Simulation summary

HfTaNbC3 (P3m1), biaxial ε_∥ = +2.4%, (11-20) plane by r²SCAN => cell parameter a 3.250 Å, c lattice constant 8.013 Å, mass density 11.27 g cm⁻³, average nearest-neighbor distance 2.261 Å, smallest first-neighbour distance of carbon 2.232 Å, d_max from C to its first coordination shell 2.364 Å
InCu (P63/mmc), 5 GPa by r²SCAN => cell parameter a 4.113 Å, c lattice constant 4.820 Å, mass density 8.387 g cm⁻³, average nearest-neighbor distance 2.537 Å, smallest first-neighbour distance of copper 2.410 Å, d_max from Cu to its first coordination shell 2.663 Å